At the RPBE on rescaled r2SCAN geometries level, a suspended (10-10)-oriented film, 0.7 nm in thickness, of Ru (ruthenium) [P6_3/mmc, No. 194] (6 atomic layers, both faces Ru-terminated and cut 0.78 Å above the next layer, with 8.7 H atoms/nm² adsorbed in an ordered layer on the top face) (remark: functionals differ widely on its moments) shows a density of states at the Fermi energy per conductor atom of 1.26 states/(eV atom).

At the r2SCAN meta-GGA level, a suspended (110)-oriented film, 0.69 nm in thickness, of AlPt [P2_13, No. 198] (12 atomic layers, both faces Al-terminated and cut 0.65 Å above the next Al/Pt layer) shows a density of states at the Fermi level of 0.522 states/(eV atom).

According to GGA-PBEsol, carbon atoms randomly occupying silicon lattice sites in TiSi2 (titanium disilicide) [Fddd, No. 70] (11.9 per 100 lattice sites, or 18% of the Si sites) (remark: the lattice partly rebuilt itself on relaxing) has a density of states at the Fermi level of 0.42 states/(eV atom).

According to RPBE on rescaled r2SCAN geometries, a suspended (110)-oriented film, 0.63 nm in thickness, of RhAl (rhodium aluminide) [Pm-3m, No. 221] (3 atomic layers, with 8 F atoms/nm² adsorbed in an ordered layer on the top face) has a density of states at the Fermi energy per conductor atom of 0.357 states/(eV atom).

At the PBEsol + non-self-consistent spin-orbit coupling on rescaled r2SCAN geometries level, a suspended (100)-oriented film, 1.9 nm in thickness, of RuSi (ruthenium monosilicide) [Pm-3m, No. 221] (13 atomic layers, both faces Si-terminated) shows a density of states at the Fermi level of 0.407 states/(eV atom).

At the RPBE on rescaled r2SCAN geometries level, a free-standing 1.88 nm thick (0001) film of TaN [P-6m2] (13 atomic layers, both faces Ta-terminated) (remark: functionals differ widely on its moments) shows a density of states at the Fermi level of 0.268 states/(eV atom).

According to PBEsol on rescaled r2SCAN geometries, a free-standing 0.48 nm diameter [100] nanowire of Mo3Al [Pm-3n] (6 atoms per repeat, as Al2Mo4) has a density of states at the Fermi level of 0.672 states/(eV atom).

According to r2SCAN on PBEsol geometries, carbon atoms randomly occupying silicon lattice sites in NiSi (nickel monosilicide) [Pnma, No. 62] (3.1 per 100 lattice sites, or 6% of the Si sites) has a density of states at the Fermi level of 0.26 states/(eV atom).

At the PBEsol + non-self-consistent spin-orbit coupling on rescaled r2SCAN geometries level, a freestanding 1.52-nm-diameter nanowire oriented along the [100] direction of Ta (tantalum) [Im-3m, No. 229] (33 atoms per repeat) (remark: a slightly lower magnetic state may exist) shows a density of states at the Fermi level of 1.21 states/(eV atom).

According to r2SCAN meta-GGA, a freestanding 1.18-nm-diameter nanowire oriented along the [0001] direction of MoP (molybdenum phosphide) [P-6m2, No. 187] (24 atoms per repeat, as Mo12P12) (remark: another spin state competes) has a density of states at the Fermi level of 0.539 states/(eV atom).

According to r2SCAN meta-GGA, a suspended (100)-oriented film, 0.63 nm in thickness, of Mo (molybdenum) [Im-3m, No. 229] (4 atomic layers, with 10.1 F atoms/nm² adsorbed in an ordered layer on the top face) has a density of states at the Fermi energy per conductor atom of 0.627 states/(eV atom).

At the LDA on PBEsol geometries level, osmium atoms randomly occupying silicon lattice sites in OsSi (osmium monosilicide) [Pm-3m, No. 221] (6.1 per 100 lattice sites, or 12% of the Si sites) (remark: run without spin, though such a defect may be magnetic) shows a density of states at the Fermi level of 0.33 states/(eV atom).

At the RPBE on rescaled r2SCAN geometries level, a suspended (100)-oriented film, 1.07 nm in thickness, of Cu (copper) [Fm-3m, No. 225] (6 atomic layers, with 7.8 H atoms/nm² adsorbed in an ordered layer on the top face) shows a density of states at the Fermi energy per conductor atom of 0.304 states/(eV atom).

At the PBEsol on rescaled r2SCAN geometries level, a free-standing 0.87 nm diameter [10-10] nanowire of Os [P63/mmc] (20 atoms per repeat) (remark: functionals differ widely on its moments) shows a density of states at the Fermi level of 1.57 states/(eV atom).

According to r2SCAN meta-GGA, a freestanding 1.2-nm-diameter nanowire oriented along the [110] direction of RuAl (ruthenium aluminide) [Pm-3m, No. 221] (36 atoms per repeat, as Al18Ru18) (remark: magnetic here, unlike the bulk, perhaps spuriously; functionals differ widely on its moments) has a density of states at the Fermi level of 0.575 states/(eV atom).

According to r2SCAN on PBEsol geometries, randomly placed Si atoms on Ti sites in Ti [P63/mmc] (6.2 per 100 lattice sites) has a density of states at the Fermi level of 0.86 states/(eV atom).

At the r2SCAN meta-GGA level, a suspended (101)-oriented film, 0.59 nm in thickness, of WSi2 (tungsten disilicide) [I4/mmm, No. 139] (6 atomic layers, both faces Si-terminated and cut 0.99 Å above the next W layer) shows a density of states at the Fermi level of 0.701 states/(eV atom).

According to RPBE on rescaled r2SCAN geometries, a suspended (111)-oriented film, 3.07 nm in thickness, of CoSi2 (cobalt disilicide) [Fm-3m, No. 225] (30 atomic layers, both faces Si-terminated and cut 0.77 Å above the next Co layer) has a density of states at the Fermi level of 0.441 states/(eV atom).

At the LDA on PBEsol geometries level, randomly placed Al atoms on Zr sites in ZrN [Fm-3m] (2.9 per 100 lattice sites, or 6% of the Zr sites) shows a density of states at the Fermi level of 0.33 states/(eV atom).

At the LDA on PBEsol geometries level, Zr lattice sites left vacant at random in ZrSi2 (zirconium disilicide) [Cmcm, No. 63] (2.9 per 100 lattice sites, or 9% of the Zr sites) shows a density of states at the Fermi level of 0.23 states/(eV atom).

At the GGA-PBEsol level, boron atoms randomly occupying silicon lattice sites in MoSi2 (molybdenum disilicide) [I4/mmm, No. 139] (12.2 per 100 lattice sites, or 18% of the Si sites) shows a density of states at the Fermi level of 0.33 states/(eV atom).

At the LDA on PBEsol geometries level, N atoms dispersed at random in the lattice interstices of Ir (iridium) [Fm-3m, No. 225] (12.0 per 100 lattice sites) shows a density of states at the Fermi level of 0.91 states/(eV atom).

At the LDA on PBEsol geometries level, phosphorus atoms randomly occupying cobalt lattice sites in Co (cobalt) [P6_3/mmc, No. 194] (3.1 per 100 lattice sites, begun with parallel moments) shows a density of states at the Fermi level of 0.89 states/(eV atom).

At the r2SCAN on PBEsol geometries level, Os lattice sites left vacant at random in AlOs [Pm-3m, No. 221] (6.1 per 100 lattice sites, or 12% of the Os sites) shows a density of states at the Fermi level of 0.64 states/(eV atom).